{"formula": "Fe3Ni2", "sg": "Pmna", "case": "(100) surface, 8.0 Å film", "xc": "DFT-HSE06", "remark": "doubtful: the cells may be in different spin or electronic states, so their differences needn't come from the stated change", "total magnetic moment per atom [μB per atom]": 2.14}
{"formula": "Sc8Te3Se5", "sg": "Imm2", "xc": "DFT-r2SCAN", "volume per atom [Å^3/atom]": 22.4}